Simulation summary

DFT-PBEsol run on ReN2 (P21/c) finished: mean linear thermal expansion at 300 K in the full quasi-harmonic approximation by PBEsol = 3.3 10⁻⁶/K, share of the positive part of the expansion at 300 K that modes with a negative Grüneisen parameter cancel, by PBEsol = 0.00 %